Calculated properties

(CO2)(TeF6)2 (C2/m) by DD-r2SCANH with spin-orbit coupling => Eg^dir − Eg (DD-r2SCANH) 0.19 eV
Li4Ag5CuCd4In10S24 (P-4) by DD-r2SCANH with spin-orbit coupling => Eg^dir − Eg (DD-r2SCANH) 0.00 eV